Computed values

WMoRu5Ag (Amm2, No. 38), +2.4% biaxial strain in the (001) plane | WC (remark: doubtful: the average over energy may be far from the value at the Fermi level itself, and can even change the other way) | DOS within ~0.2 eV of EF 0.851 states/eV per atom
MnGeTe4 (C2/m, No. 12) | optB86b-vdW | DOS within ~0.2 eV of EF 0.590 states/eV per atom | spin polarization near EF 1.87 % | highest spin magnetic moment among all atomic sites 2.882 μ_B
NbTa8 (I4/mmm, No. 139) | GGA-PBEsol | DOS within ~0.2 eV of EF 1.369 states/eV per atom
Sr2BiI (P4/mmm), on the lattice of Ca2BiI | DFT-LDA | DOS within ~0.2 eV of EF 0.163 states/eV per atom | average electron speed at the Fermi level 3.887 10⁵ m/s
Co2Pt2Ni (Imm2, No. 44), -0.75% biaxial strain in the (001) plane | GGA-PBEsol | DOS within ~0.2 eV of EF 1.124 states/eV per atom | spin polarization near EF -57.18 % | highest spin magnetic moment among all atomic sites 1.787 μ_B | energy relative to the unstrained structure 1.593 meV atom⁻¹ | average of the two in-plane principal stresses (tension taken as positive) -2.679 GPa
Cs3RbK2Bi2 (P3m1, No. 156) | PBEsol+D3(BJ) | DOS within ~0.2 eV of EF 0.685 states/eV per atom
Y5As4Te (Immm, No. 71), on the lattice of Sc5As4Te | r²SCAN | DOS within ~0.2 eV of EF 0.153 states/eV per atom
ordered ScSn0.75Ge0.25 (Pmm2, No. 25), -3% uniaxial strain along [001], other dimensions held | r²SCAN | DOS within ~0.2 eV of EF 0.543 states/eV per atom | energy relative to the unstrained structure 12.51 meV atom⁻¹ | applied uniaxial stress (σ > 0 for tension) -5.917 GPa
SrTi2HfO6 (P4/mmm, No. 123), at 2 GPa | r²SCAN+rVV10 | DOS within ~0.2 eV of EF 0.461 states/eV per atom
Ti5Ru3 (Im-3m) | WC | DOS within ~0.2 eV of EF 1.119 states/eV per atom | highest spin magnetic moment among all atomic sites 0.000 μ_B | spin polarization near EF -3.93 %
Au5Zn3 (P4/mmm), at 10 GPa | r²SCAN | DOS within ~0.2 eV of EF 0.220 states/eV per atom
Ti4RuCo4Ni (P4/mmm, No. 123), +1.5% biaxial strain in the (001) plane, other dimensions held | GGA-PBEsol | DOS within ~0.2 eV of EF 0.980 states/eV per atom | energy relative to the unstrained structure 7.457 meV atom⁻¹ | average of the two in-plane principal stresses (tension taken as positive) 6.942 GPa